Calculated properties

We ran HSE06 on P substituting for O (3-fold site) in a sheet of PdSeO3 (1 in 18) (remark: doubtful: it relaxed to a cell whose proportions differ from the given one's by over 8%) and found that its CBM depth below vacuum is 3.74 eV.